SG4 predicts that Lu substituting for Sn in alpha-Sn [Fd-3m] (1 in 32) has a DOS near EF (about ±0.4 eV) of 0.217 states/eV per atom.